DFT results

Task: estimate the r2SCAN result for a V5Al2(100) slab [C2/m] (13.7-Å-thick slab).
Answer: density of states N(E) averaged over approximately E_F ± 0.2 eV 0.960 states/eV per atom

Task: estimate the mBEEF result for a GdCr2Si2(100) slab [I4/mmm] (5.7-Å-thick slab) (remark: doubtful).
Answer: density of states N(E) averaged over approximately E_F ± 0.2 eV 0.678 states/eV per atom, spin polarisation of the electronic states near the Fermi level -1.93 % and max. atomic spin moment m_s 7.041 Bohr magnetons

Q: What does HISS give for the (010) surface of ScMo5 [Cmmm] (9.6 Å film)?
A: The density of states N(E) averaged over approximately E_F ± 0.2 eV is 0.929 states/eV per atom.

Task: estimate the r2SCAN result for the (110) surface of MnCo3Ga4 [P4/mmm] (7.9 Å film).
Answer: density of states N(E) averaged over approximately E_F ± 0.2 eV 0.463 states/eV per atom, spin polarisation of the electronic states near the Fermi level -18.00 % and max. atomic spin moment m_s 3.999 Bohr magnetons

Q: What does PBEsol give for an Ag2Cu7(11-20) slab [R-3] (9.1-Å-thick slab) (remark: doubtful)?
A: The density of states N(E) averaged over approximately E_F ± 0.2 eV is 0.337 states/eV per atom.

Q: What does r2SCAN give for TiTaSi [P4/nmm]?
A: The density of states N(E) averaged over approximately E_F ± 0.2 eV is 0.535 states/eV per atom.

Task: estimate the HSE06+D3(BJ) result for an atomically thin sheet of Zr2NbSe6 [C2/m] (1-layer slab).
Answer: density of states N(E) averaged over approximately E_F ± 0.2 eV 0.281 states/eV per atom

Task: estimate the HSE06 result for Ba2As [Fm-3m].
Answer: density of states N(E) averaged over approximately E_F ± 0.2 eV 0.490 states/eV per atom and average Fermi velocity 4.976 10⁵ m/s

Task: estimate the r2SCAN result for the (110) surface of LaYPdCu [F-43m] (10.0 Å film) (remark: doubtful).
Answer: density of states N(E) averaged over approximately E_F ± 0.2 eV 0.701 states/eV per atom

Q: What does rVV10+SOC give for a sheet of PuBr3 [Cmcm] (1 layer) (remark: doubtful)?
A: The density of states N(E) averaged over approximately E_F ± 0.2 eV is 1.534 states/eV per atom.

Task: estimate the r2SCAN+D3(BJ) result for an atomically thin sheet of HfSbTe4 [C2/m] (2L).
Answer: density of states N(E) averaged over approximately E_F ± 0.2 eV 0.365 states/eV per atom

Q: What does PBEsol give for a Mg4RhPd2Au(11-20) slab [R-3m] (4.5-Å-thick slab) (remark: doubtful)?
A: The density of states N(E) averaged over approximately E_F ± 0.2 eV is 0.204 states/eV per atom.

Q: What does PBEsol give for FeB-type TiSi [Pnma]?
A: The density of states N(E) averaged over approximately E_F ± 0.2 eV is 0.298 states/eV per atom.

Q: What does HSE06 give for the (100) surface of TaVWSi6 [Fmm2] (9.1 Å film)?
A: The density of states N(E) averaged over approximately E_F ± 0.2 eV is 0.343 states/eV per atom.

Task: estimate the r2SCAN result for a slab model of the (100) surface of Hf2IrCo2 (approximately 10 Å thick, indexed in the ordered unit cell, with Fe on the outermost Co sites).
Answer: density of states N(E) averaged over approximately E_F ± 0.2 eV 0.786 states/eV per atom, spin polarisation of the electronic states near the Fermi level -12.83 % and max. atomic spin moment m_s 2.979 Bohr magnetons

Task: estimate the SG4 result for a slab model of the (100) surface of Ta7Mo (~9 Å slab cut parallel to {110} of the cubic parent structure, with Cr occupying the outermost Mo sites).
Answer: density of states N(E) averaged over approximately E_F ± 0.2 eV 1.151 states/eV per atom

Q: What does HSEsol give for a Sr2Pt4Si3(100) slab [I-4m2] (8.3-Å-thick slab)?
A: The density of states N(E) averaged over approximately E_F ± 0.2 eV is 0.438 states/eV per atom.

Q: What does PBEsol give for a tetragonal VIr(101) slab (4.4-Å-thick slab) (remark: doubtful)?
A: The density of states N(E) averaged over approximately E_F ± 0.2 eV is 1.158 states/eV per atom.

Q: What does r2SCAN give for Pt5Pd4 [Immm]?
A: The density of states N(E) averaged over approximately E_F ± 0.2 eV is 1.887 states/eV per atom.

Task: estimate the HSE06 result for AgInBi [F-43m] (remark: doubtful).
Answer: density of states N(E) averaged over approximately E_F ± 0.2 eV 0.526 states/eV per atom and average Fermi velocity 9.167 10⁵ m/s

Q: What does PBEsol give for the (001) surface of LaCoBC [P4/nmm] (7.7 Å film)?
A: The density of states N(E) averaged over approximately E_F ± 0.2 eV is 0.961 states/eV per atom and the max. atomic spin moment m_s is 0.168 Bohr magnetons.

Q: What does r2SCAN give for a (010) film of VMo3 (about 9 Å thick ({110} on the underlying cubic axes), with Ta for the outermost V)?
A: The density of states N(E) averaged over approximately E_F ± 0.2 eV is 0.684 states/eV per atom.

Q: What does r2SCAN+SOC give for a RuRh4Al5(101) slab [P4/mmm] (11.7-Å-thick slab)?
A: The density of states N(E) averaged over approximately E_F ± 0.2 eV is 0.375 states/eV per atom.

Q: What does r2SCAN give for the (10-11) surface of YCr6Ge6 [P6/mmm] (3.9 Å film)?
A: The density of states N(E) averaged over approximately E_F ± 0.2 eV is 0.490 states/eV per atom.